[ωB97X-D3(BJ)] transition state of the gas-phase reaction MoH2Cp2 + cyclo[NHSiH2NHSiH2] → MoH(cyclo[NSiH2NHSiH2])Cp2 + H2, singlet path; second reactant: a molecular model of a silazane ring of two Si; surface modeled: silicon nitride: breaking molybdenum–hydrogen bond distance = 1.84 Å, breaking-bond Mo-H MBO = 0.54, breaking hydrogen–nitrogen bond distance = 1.35 Å, breaking-bond H-N MBO = 0.28, incipient Mo–N bond distance = 2.18 Å, Mayer bond order of the forming Mo-N bond = 0.48